First-principles data

With EAM (force field), we obtain for AuFePt6 [P4/mmm, #123] a bulk modulus K of 261 GPa.

Calculations on CsInSe [P4/nmm, #129] with M08-HX yield a theoretical Eg (direct) of 2.877 eV and a 50th-percentile optical transition energy of 5.891 eV.

Calculations on Mo2S8SnZr [P2/m, #10] with r2SCAN+rVV10 yield an average volume per atom of 21 Å^3/atom.

With evGW0@r2SCAN, we obtain for Bi4Pt4Ti3 [I-42m, #121] ((100)-plane biaxial strain: -2%) a theoretical Eg (direct) of 1.140 eV.